Si2CN4 [Aea2, No. 41], substitutional H impurity at the N site, site 8b, first coordination shell 1 × C, average site–C distance 1.21 Å
functional: DD-RSH-CAM
d_min(H–Si), q = -3: 1.47 Å
displacement of H from the lattice site in charge state -3: 0.96 Å
d_min(H–Si), q = -4: 1.49 Å
displacement of H from the lattice site in charge state -4: 0.94 Å